First-principles data

compound & case & functional & remark & E_bind to an adjacent Ti vacancy (> 0 for attraction) [eV] \\
\hline
substitutional Na on the Ti site in amorphous Ti42C17N41 & mean over sites & RPBE on r2SCAN geometries & not checked against measurements; a learned potential made the glass; only 1 site gave a value; sites were chosen for an easy hop of the host's atom & -0.10 \\
substitutional Sb on the Ti site in amorphous TiSi & mean over sites & RPBE on r2SCAN geometries & not checked against measurements; a learned potential made the glass; some hops differ from the host atom's; sites were chosen for an easy hop of the host's atom & -0.06 \\
substitutional Ge on the Ti site in amorphous TiSi & mean over sites & PBEsol on r2SCAN geometries & not checked against measurements; a learned potential made the glass; some hops differ from the host atom's; sites were chosen for an easy hop of the host's atom & -0.45 \\